Within DFT-HSE06, hexagonal MgCoOS in P6$_{3}$mc, #186 is found to have a calculated band-gap energy of 2.60 eV.